Calculated properties

At the r2SCAN+rVV10 level, rock-salt yttrium bismuthide shows a compression modulus of 61 GPa.

At the r2SCAN+U level, Y4NiMn3O12 [#2] shows a compression modulus of 184 GPa.

According to r2SCAN meta-GGA, Cu2ZnSiSe3S [#8] has a compression modulus of 76 GPa.

At the r2SCAN meta-GGA level, CoRu3 [#59] shows a compression modulus of 286 GPa.

According to DFT (PBEsol), LaMo5O8 [#14] has a compression modulus of 208 GPa.

At the r2SCAN+rVV10 level, Ca2Sn3O8 [C2/m] shows a compression modulus of 125 GPa.

At the r2SCAN meta-GGA level, Zr10In3Sb3 [#189] shows a compression modulus of 110 GPa.

According to r2SCAN meta-GGA, In2TeS4 [#87] has a compression modulus of 21 GPa.

According to r2SCAN meta-GGA, Zr5CuIn3 [#189] has a compression modulus of 105 GPa.

At the r2SCAN+rVV10 level, BaB4S7 [Pmn21] shows a compression modulus of 73 GPa.

At the r2SCAN meta-GGA level, Sc5Si3 [#193] shows a compression modulus of 92 GPa.

According to r2SCAN+rVV10, GeSe2 [P42/nmc] has a compression modulus of 32 GPa.

At the r2SCAN meta-GGA level, MgCr2S4 [Fd-3m] shows a compression modulus of 88 GPa.

At the r2SCAN+rVV10 level, ordered GaSb0.25As0.75 [#215] shows a compression modulus of 69 GPa.

According to r2SCAN meta-GGA, barium magnesium fluoride (BaMgF4) [#36] has a compression modulus of 61 GPa. In experiments on BaMgF4 (Cmc21), the bulk modulus is 60.65 GPa (orthorhombic, 293 K, adiabatic, Hill average of measured single-crystal constants, ultrasonic pulse).

At the r2SCAN+rVV10 level, AgCd2GaSe2S2 [#8] shows a compression modulus of 52 GPa.

At the r2SCAN+U level, perovskite neodymium chromite shows a compression modulus of 193 GPa.

According to r2SCAN+rVV10, Hg2Zn2Te3S [C2] has a compression modulus of 52 GPa.

At the r2SCAN+rVV10 level, CuInSiTe4 [#82] shows a compression modulus of 38 GPa.

At the r2SCAN meta-GGA level, ordered Mg0.6Hg0.4Se [#44] shows a compression modulus of 49 GPa.

At the r2SCAN meta-GGA level, TmVO4 [I41/a] shows a compression modulus of 168 GPa.

At the r2SCAN meta-GGA level, Sr2AuGe3 [Fmmm] shows a compression modulus of 59 GPa.

At the r2SCAN meta-GGA level, TbFeB [#62] shows a compression modulus of 94 GPa.

According to r2SCAN meta-GGA, MgHgZn2Se4 [#121] has a compression modulus of 57 GPa.

At the DFT (PBEsol) level, Ti4ZnIn3 [P4/mmm] shows a compression modulus of 112 GPa.

At the r2SCAN+rVV10 level, NbSe4 [#2] shows a compression modulus of 25 GPa.

According to r2SCAN meta-GGA, HoGeSi [#63] has a compression modulus of 85 GPa.

According to r2SCAN+rVV10, LuAl3C3 [#194] has a compression modulus of 175 GPa.

According to r2SCAN meta-GGA, low cordierite Mg2Al4Si5O18 has a compression modulus of 133 GPa. In the lab, Mg2Al4Si5O18 (cordierite) shows a bulk modulus of 117 GPa (ceramic, derived from measured Young's and shear moduli, 97% dense, resonance).

According to r2SCAN+rVV10, Y5Ga2Sb2 [#64] has a compression modulus of 68 GPa.

At the r2SCAN meta-GGA level, HfSi2O6 [#15] shows a compression modulus of 106 GPa.

At the r2SCAN+rVV10 level, Cd2Zn2TeSe3 [#5] shows a compression modulus of 57 GPa.